DFT results

We ran r²SCAN on C3 Cr2 Y2 (#12) and found that its atomic volume is 13.5 Å³ per atom.
When a-Si0.7Ca0.3O1.7/GaN is calculated with r²SCAN (remark: a learned potential made the glass), the density ρ of the insulating film is 2.40 g/cm^3 and the electronic contribution to the insulator's dielectric constant is 2.33.
When the Ag(111)/hexagonal CdSe(0001)A interface is calculated with r2SCAN+rVV10 (remark: this method failed a lab check: work of separation), the ideal work of separation is 0.836 J m-2.
When the Co3 Fe1 Mn4(011) surface (#71) is calculated with r²SCAN, the surface energy γ is 2.37 J m-2.
When the C2 Hf3 Rh2(01-13) surface (#164) is calculated with r²SCAN, the surface energy γ is 1.60 J m-2.
We ran r²SCAN on Mg1 Nb1 Ru2 (#123) and found that its −ΔE for reaction with Mg(s) is 0.03 eV per Mg atom and its relative mass increase Δm/m_0 for the first Mg uptake step is 1.9 %.
When Be1 Na1 Sb1 (#194) is calculated with r2SCAN+rVV10, the work of adhesion to Mg(0001) (r2SCAN+rVV10) is 0.34 J m-2, the γ_int with Mg(0001) (r²SCAN+rVV10) is 0.92 J m-2 and the wetting ratio with the magnesium (0001) surface calculated using r2SCAN with the rVV10 van der Waals correction is 0.238.
When P4/nmm PaAs2(001) on P4/mmm TiAlN2(001) [rock salt (100)], fit 2 is calculated with r2SCAN+rVV10, the ideal work of separation is 1.48 J m-2, the shortest interatomic distance across the interface is 2.63 Å and the Φ(PaAs2) − Φ(TiAlN2) is 2.96 eV.
When the K2S3(100)/Ca2Si(001) interface is calculated with r2SCAN+rVV10, the ideal work of separation is 1.75 J m-2, the shortest interatomic distance across the interface is 2.21 Å and the interface dipole Δ is 1.08 eV.
When 2L-TiNbS4 is calculated with r2SCAN+rVV10, the layer-breathing force constant per unit area (K_z) is 75.4 GPa/nm, the tangential stiffness is 24.6 GPa/nm and the vertical distance between the layers' facing surface atoms is 2.88 Å.
We ran r2SCAN+rVV10 on Ru(0001) bonded to HfO2(111) (baddeleyite type) and found that its interfacial distance is 1.75 Å.
We ran r2SCAN+rVV10 with HSE06 band edges on the Ba3MgNb2O9(11-20)/cubic HfO2(110) interface and found that its VBO (Ba3MgNb2O9 relative to HfO2) is -0.0240 eV and its CBO (Ba3MgNb2O9 relative to HfO2) is -1.20 eV.